Calculated properties

compound, space group, system, functional, remark, "orbital contribution to the transverse MR ratio (3-axis avg., B·λ = 100 T·nm) [%]", "orbital contribution to the transverse MR ratio (3-axis avg., B·λ = 1000 T·nm) [%]", "longitudinal Lorentz-force magnetoresistance Δρ/ρ0 (three-axis mean, B × mean free path = 100 T nm) [%]", "longitudinal Lorentz-force magnetoresistance Δρ/ρ0 (three-axis mean, B × mean free path = 1000 T nm) [%]"
SnCuCa, Imm2, "after r2SCAN structural relaxation, unit cell with a < c < b", HSE06 + Boltzmann transport with a constant mean free path, not checked against measurements, 3.0, 91, 1.3, 26
Lu7Pd2Te2, Imm2, "r2SCAN structure, axes a < c < b", PBEsol + Boltzmann transport with a constant mean free path, not checked against measurements, 2.4, 91, 1.3, 34